Simulation summary

InGaNSb (P3m1) was studied in LDA (remark: doubtful: it includes the strain energy of another functional's geometry), where its formation enthalpy equals 0.05 eV per atom.